First-principles data

We ran PET-MAD-S 1.6+D3(BJ) (machine-learned potential) on GaSF (P3m1, trigonal) and found that its mean atomic volume is 19.1 Å^3/atom.